compound & space group & system & theory & remark & density of states within about 0.2 eV of the Fermi level [states/eV per atom] \\
\hline
AsPt(10-10) surface & P6_3/mmc, No. 194 & t_film = 10.1 Å & r2SCAN+D3(BJ) & doubtful & 0.542 \\